{"compound": "hexagonal CuAlO2(11-20) covered by orthorhombic AlGaN2(100) [wurtzite (11-20)]", "method": "r2SCAN+rVV10", "interfacial work of separation [J/m2]": 2.15, "shortest interfacial contact distance [Å]": 1.86, "interface dipole [eV]": 0.540}
{"compound": "hexagonal MoTe2(0001) covered by tetragonal Cu2CdSiTe4(001)", "method": "r2SCAN+rVV10", "interfacial work of separation [J/m2]": 0.329, "shortest interfacial contact distance [Å]": 2.63, "interface dipole [eV]": 0.360}
{"compound": "cubic ScNiBi(110) covered by rhombohedral Sr3P2O8(01-12)", "method": "r2SCAN+rVV10", "interfacial work of separation [J/m2]": 0.847, "shortest interfacial contact distance [Å]": 2.07, "interface dipole [eV]": -1.41}
{"compound": "interface between Ag(111) and KCl(001) (rock salt structure)", "method": "r2SCAN+rVV10", "remark": "this method failed a lab check: a work of adhesion's change between two substrates", "interfacial work of separation [J/m2]": 0.360, "effective work of adhesion min(W_sep, 2γ_metal) [J/m2]": 0.356, "wetting angle [deg]": 135}